Task: estimate the HSE06+D3 result for a two-dimensional crystal of GaTe (space group R-3m) (3 layers).
Answer: electron affinity 3.81 eV